First-principles data

pristine GaAs (110) facet, surface As atom (bonded to Ga, and to F and Cl of the adsorbate; 2.0 Å above the adsorbate-free surface's top heavy atom) beside reacted ClF3 (split into Cl (on As), F (on As) and 2 × F (on Ga)), adsorbed at an areal density of 0.74/nm²
functional: r2SCAN ΔSCF on r2SCAN+rVV10 geometries
remark: its lab check passed, but had no case like this; its calibration, in a metal, may not carry over; other products may be lower
As 3d5/2 binding energy (referenced to the vacuum level of the adsorbate-free surface, calibrated to one measured line): 47.86 eV

(2×1) Si₀.₅Ge₀.₅(100) with one hydrogen atom chemisorbed on each atom of the surface dimers, etch step (*Ge)(*Si)(*SiH)GeF + HF(g) → (*Si)(*SiH)GeF2 + *GeH (HF breaking the Ge-Ge back bond), at the Ge initially bonded to F (1.77 Å), Si (2.40 Å), Si (2.47 Å) and Ge (2.44 Å), breaking its 2.44 Å bond, 1.22 nm² cell
functional: r2SCAN+rVV10
remark: this method missed its lab check on barriers; one random arrangement of the alloy
reaction barrier measured from the adsorbed initial state: 1.75 eV
ΔE‡ measured from the separated reactants: 1.20 eV
reverse activation barrier: 1.10 eV

β-trisilicon tetranitride, Sc(Si), charge 0, spin 1/2, about Cs symmetry, nucleus: Sc with 4 N at 1.97 to 2.06 Å, part of the defect, 2.06 Å from the atom with the most spin
functional: r2SCAN on HSE06 geometries
remark: transition-metal guests' couplings missed their lab check
scandium-45 isotropic hyperfine constant: -18.7 MHz
b(⁴⁵Sc) (where A∥ = a + 2b): 2.46 MHz

aqueous cleavage of the Zn-O bond of Zn(OH)(H2O)2-OZn(OH)(H2O)2 (a cluster model of an oxide of In, Ga, Zn or Sn, such as IGZO or ITO) by two HF, 3 more waters included explicitly, 1 mol dm⁻³ etchant with its components already associated, metal first takes up the new ligand
functional: r2SCAN-D4/SMD//B3LYP-D4
remark: this method missed its lab check; includes the metal's uptake of water; the metal may hold too few waters; forms with a further bridge, which can be much lower, were left out
free energy of intermediate 3 with respect to the isolated reactants at 25 °C (bond not yet cleaved, metal bearing a new group other than water): -42.8 kJ/mol